Computed values

According to r²SCAN, an O atom (bonded to 3 In and 1 Ga; 3.09 Å from the defect) at interstitial H (charge -1; as a hydroxyl; nearest metals Ga at 2.5 Å, In at 2.5 Å, In at 2.7 Å, In at 2.7 Å and In at 2.8 Å) in amorphous In-Ga oxide (In:Ga = 1:1) (remark: such values missed their lab check; a learned potential made the glass; it may ionize in a larger cell; metals trap two of the electrons, and in HSE06 such forms are almost never as stable as charge +1; includes a lasting rearrangement of the glass) has a ¹⁷O quadrupole coupling C_Q (eQV_zz/h) of 3.45 MHz and a ηQ of 0.39.